compound; symmetry; system; theory; remark; result; observed
ZnSeS (74.5% S); F-43m, #216; randomly substituted solid solution; HSE06 hybrid DFT; -; theoretical bandgap 3.05 eV; -
Te2SO7; Pmn2_1, #31; (010) surface, terminated by a half layer of O, with S, 2 O, a half layer of O and 2 Te beneath, from the bulk band edges; r2SCAN+rVV10; -; IP 8.55 eV; -
cubic perovskite BaSnO3; -; (100) surface, SnO2-terminated, with BaO beneath, from the bulk band edges; r2SCAN meta-GGA; -; E_vac − E_CBM 4.44 eV; BaSnO3 (Pm-3m): electron affinity 3.91 eV
Ba2CaC6O6N6; R-3; Ca vacancy, in equilibrium with the phases into which the crystal would decompose; r2SCAN with HSE06 band edges; further charges may be stable; defect formation enthalpy with the Fermi energy at midgap 3.43 eV; -